Simulation summary

According to LAK on r²SCAN geometries, an In atom (bonded to 6 O at 2.12 to 2.27 Å) in amorphous InGaZnO4 generated with a cooling rate of 3 K/ps (defect-free, quenched sample 3) (remark: such values missed their lab check, which had only other elements; a learned potential made the glass) has a C_Q (e²qQ/h) of ¹¹⁵In of 119 MHz.